crystal & symmetry & theory & result \\
\hline
PtTa$_6$W & I4/mmm & MACE-MPA-0 (machine-learned potential) & elastic modulus C$_{44}$ 82.89 GPa; Voigt-Reuss-Hill Poisson ratio ν$_{VRH}$ 0.372; polycrystalline longitudinal elastic wave velocity v$_l$ 4.477 km s⁻¹; polycrystalline shear wave velocity 2.021 km s⁻¹; elastic Debye temperature θ$_D$ 261.4 K \\
Y2In2Se & R-3m & PBEsol & elastic modulus C$_{44}$ 47.06 GPa; direction-averaged Drude plasma frequency 2.920 eV; in-plane Drude plasma frequency 2.745 eV; free-carrier plasma energy in the c direction 3.241 eV; orientationally averaged ρλ figure of merit 35.33 10⁻¹⁶ Ω m²; bulk resistivity × MFP, basal plane 38.31 10⁻¹⁶ Ω m² \\
ordered CdS$_{0.5}$Se$_{0.25}$Te$_{0.25}$ & I$\bar{4}$2m & SevenNet-l3i5 (machine-learned potential) & elastic modulus C$_{44}$ 19.80 GPa; Voigt-Reuss-Hill Poisson ratio ν$_{VRH}$ 0.363; polycrystalline longitudinal elastic wave velocity v$_l$ 3.606 km s⁻¹; polycrystalline shear wave velocity 1.673 km s⁻¹; elastic Debye temperature θ$_D$ 181.7 K \\
AsLa$_2$S & P4/mmm & SevenNet-0 (machine-learned potential) & elastic modulus C$_{44}$ 17.13 GPa; Voigt-Reuss-Hill Poisson ratio ν$_{VRH}$ 0.333; polycrystalline longitudinal elastic wave velocity v$_l$ 4.359 km s⁻¹; polycrystalline shear wave velocity 2.183 km s⁻¹; elastic Debye temperature θ$_D$ 241.9 K \\
potassium metaphosphate & R3m & SevenNet-0 (machine-learned potential) & elastic modulus C$_{44}$ 2.94 GPa; Voigt-Reuss-Hill Poisson ratio ν$_{VRH}$ 0.345; polycrystalline longitudinal elastic wave velocity v$_l$ 2.811 km s⁻¹; polycrystalline shear wave velocity 1.368 km s⁻¹; elastic Debye temperature θ$_D$ 172.6 K \\
PdSnTe & F$\bar{4}$3m & AM05 & elastic modulus C$_{44}$ 19.18 GPa; Voigt-Reuss-Hill Poisson ratio ν$_{VRH}$ 0.371; polycrystalline longitudinal elastic wave velocity v$_l$ 3.830 km s⁻¹; polycrystalline shear wave velocity 1.734 km s⁻¹; elastic Debye temperature θ$_D$ 201.1 K \\
BeHg$_6$Se$_5$Te$_2$ & R3m & SevenNet-l3i5 (machine-learned potential) & elastic modulus C$_{44}$ 10.93 GPa; Voigt-Reuss-Hill Poisson ratio ν$_{VRH}$ 0.363; polycrystalline longitudinal elastic wave velocity v$_l$ 2.852 km s⁻¹; polycrystalline shear wave velocity 1.321 km s⁻¹; elastic Debye temperature θ$_D$ 141.7 K \\
Al$_2$RhRu$_3$Ti$_2$ & I$\bar{4}$m2 & PET-MAD-S 1.6 (machine-learned potential) & elastic modulus C$_{44}$ 90.36 GPa; Voigt-Reuss-Hill Poisson ratio ν$_{VRH}$ 0.260; polycrystalline longitudinal elastic wave velocity v$_l$ 6.311 km s⁻¹; polycrystalline shear wave velocity 3.594 km s⁻¹; elastic Debye temperature θ$_D$ 494.9 K \\
IrPtSi & F$\bar{4}$3m & r²SCAN & elastic modulus C$_{44}$ 67.38 GPa; Voigt-Reuss-Hill Poisson ratio ν$_{VRH}$ 0.330; polycrystalline longitudinal elastic wave velocity v$_l$ 5.057 km s⁻¹; polycrystalline shear wave velocity 2.546 km s⁻¹; elastic Debye temperature θ$_D$ 344.8 K \\
C$_3$HfMoV & P$\bar{3}$m1 & PET-OMAD-S (machine-learned potential) & elastic modulus C$_{44}$ 191.4 GPa; Voigt-Reuss-Hill Poisson ratio ν$_{VRH}$ 0.260; polycrystalline longitudinal elastic wave velocity v$_l$ 7.164 km s⁻¹; polycrystalline shear wave velocity 4.081 km s⁻¹; elastic Debye temperature θ$_D$ 620.8 K \\
Cu$_6$S$_2$Se & I4/mmm & PBEsol+U & elastic modulus C$_{44}$ 35.09 GPa; Voigt-Reuss-Hill Poisson ratio ν$_{VRH}$ 0.384; polycrystalline longitudinal elastic wave velocity v$_l$ 4.538 km s⁻¹; polycrystalline shear wave velocity 1.969 km s⁻¹; elastic Debye temperature θ$_D$ 270.7 K \\
In4AlAs5 & I-4m2 & PBEsol & elastic modulus C$_{44}$ 37.10 GPa; Voigt-Reuss-Hill Poisson ratio ν$_{VRH}$ 0.292; estimated Vickers hardness (empirical correlation) 4.253 GPa; polycrystalline longitudinal elastic wave velocity v$_l$ 4.260 km s⁻¹; polycrystalline shear wave velocity 2.310 km s⁻¹; elastic Debye temperature θ$_D$ 255.5 K \\